DFT results

low-density amorphous structure of InGaZnO4 at 5.53 grams per cubic centimetre, 96 O atoms, no defects, quench #6 | r²SCAN (remark: such values missed their lab check; a learned potential made the glass) | mean size of the quadrupole coupling C_Q of ¹⁷O (over all): 4.01 MHz | mean size of the quadrupole coupling C_Q of ¹⁷O (over the 56 bonded to 3 metals): 4.96 MHz | mean size of the quadrupole coupling C_Q of ¹⁷O (over the 39 bonded to 4 metals): 2.62 MHz
amorphous In-Ga-Zn oxide (In:Ga:Zn = 1:2:1), defect-free | r2SCAN with semicore states (remark: such values missed their lab check; a learned potential made the glass) | mean size of the quadrupole coupling C_Q of ¹⁷O (mean over 4 quenched samples): 4.14 MHz | mean size of the quadrupole coupling C_Q of ¹⁷O (lowest of 4 quenched samples): 3.99 MHz | mean size of the quadrupole coupling C_Q of ¹⁷O (highest of 4 quenched samples): 4.35 MHz | scatter (1σ) of the mean size of the quadrupole coupling C_Q of ¹⁷O (over 4 quenched samples): 0.16 MHz | mean size of the quadrupole coupling C_Q of ⁶⁷Zn (mean over 4 quenched samples): 24.2 MHz | mean size of the quadrupole coupling C_Q of ⁶⁷Zn (lowest of 4 quenched samples): 22.3 MHz